First-principles data

r2SCAN+rVV10 run on LaF3(0001), ligand transfer F* + TiCl4 → Cl* + TiFCl3, which hands Cl to a top La atom (originally bonded to 9 F), 1.33 nm² cell (remark: other bonds change too) finished: d(Cl–La) of the new bond in the product = 2.92 Å